DFT results

Crystal & Symmetry & Theory & Remark & Maximum zone-center phonon frequency (no LO-TO splitting) [cm-1] \\
\hline
CaInO2Br & C2/m & MACE-MPA-0 (machine-learned potential) & without LO-TO splitting & 528 \\
BeMg$_3$Se$_2$Te$_2$ & Pmm2 & DFT (PBEsol) & without LO-TO splitting & 453 \\